compound  symmetry  method  remark  E_mix (ref. Ba3V2O8 and Sr3V2O8, both R-3m) [meV atom⁻¹]
BaSr2V2O8  No. 160  PBEsol  doubtful: the cell and its end members may not have kept one structure  16.70